Calculated properties

LaAu$_{3}$ in P6$_{3}$/mmc
functional: PET-MAD-S 1.6 (machine-learned potential)
volume: 22.6 Å³ per atom

GeSi2N4 in P21/m
functional: PBEsol
volume: 11.1 Å³ per atom